First-principles data

PBEsol gives Sc2WMn6 (I41/amd) a modulus of rigidity (G) of 56 GPa and a Young's modulus (Y) of 153 GPa.
GW (G0W0@r2SCAN) gives α-Li3AlF6 a theoretical energy band gap of 14.1 eV.
r2SCAN+U predicts that La3ScO6 (Pm) (non-spin-polarized) has a theoretical lowest direct bandgap of 3.41 eV.
r2SCAN gives MgPd4Pt35 (I4/m) an E_f of -0.1 eV per atom.
r2SCAN+rVV10 predicts that Mn2VS3 (Pbcm) has an E_f of -1.2 eV per atom.
r2SCAN predicts that Cd3Cr8GeS16 (P-4m2) has an average volume per atom of 19 Å³ per atom.
r2SCAN predicts that the (110) surface of VCrAl (I4mm) has a WF of 4.8 eV.
r2SCAN+rVV10 predicts that CoGaSb2 (Cmcm) (remark: the magnetic order is undecided) has a total magnetic moment per atom of 0.2 μ_B/atom.
r2SCAN+rVV10 predicts that PbSnSe3 (Pnma) has an average volume per atom of 27 Å³ per atom.
PBEsol predicts that Sc3Zr3NiSb2 (P-62m) has a bulk modulus B of 98 GPa.
r2SCAN+U gives Zn2FeScO5 (P63mc) an average volume per atom of 12 Å³ per atom.
r2SCAN+U+rVV10 gives MnInO(AsO4) (Pnnm) a total magnetic moment per atom of 0.0 μ_B/atom.
r2SCAN gives ZnSiN2 (R-3m) a calculated density of 5.91 g/cm^3, a ΔE vs. competing phases of 485 meV per atom and a cohesive energy E_c of 4.41 eV per atom.
r2SCAN predicts that FeAlB4 (P6/mmm) has a calculated density of 4.26 g/cm^3, a ΔE vs. competing phases of 97 meV per atom, a cohesive energy E_c of 5.57 eV per atom and a D(E_F) of 0.13 per eV per atom.
r2SCAN+rVV10 gives MgV2Se3 (P-6m2) a bulk modulus B of 81 GPa.
HSE06 predicts that Na4MgWO6 (P-1) has a theoretical energy band gap of 4.9 eV.
r2SCAN gives CrFeNi2 (I4/mmm) a calculated density of 8.19 g/cm^3, a ΔE vs. competing phases of 90 meV per atom, a cohesive energy E_c of 4.37 eV per atom and a D(E_F) of 0.41 per eV per atom.
r2SCAN gives W2RuC (P63/mmc) an average volume per atom of 13 Å³ per atom.
HSE06 with spin-orbit coupling gives K2P (R-3m) a theoretical energy band gap of 0.7 eV.
r2SCAN+rVV10 gives Bi2O3 (Pnma) a total magnetic moment per atom of 0.0 μ_B/atom.
r2SCAN predicts that Zr2WN4 (P63/mmc) has a calculated density of 8.11 g/cm^3, a cohesive energy E_c of 6.77 eV per atom and a D(E_F) of 0.14 per eV per atom.
r2SCAN predicts that CaFeCo8Si4 (I4/mcm) has a calculated density of 6.55 g/cm^3, a cohesive energy E_c of 4.82 eV per atom and a D(E_F) of 0.326 per eV per atom.
r2SCAN+rVV10 predicts that Ni2CdPb (Fm-3m) has a bulk modulus B of 120 GPa.
r2SCAN gives the (111) surface of MoMn4Fe3 (Fmmm) a specific surface energy of 2.1 J/m2.